Simulation summary

platinum iridium sulfide (PtIr5S8) (space group F-43m) was studied in r²SCAN, where its reflectance at a wavelength of 450 nm equals 40 %, its reflectance at a wavelength of 550 nm equals 40 %, its reflectance at a wavelength of 633 nm equals 35 % and its reflectance at a wavelength of 650 nm equals 34 %.

Within r²SCAN, the Ta-Nb-Sn compound TaNbSn (space group I4mm) is found to have a n(Sn 5p) per atom summed over filled states of 2.7 and a band center ε_5p − EF of occupied Sn states of -3.60 eV.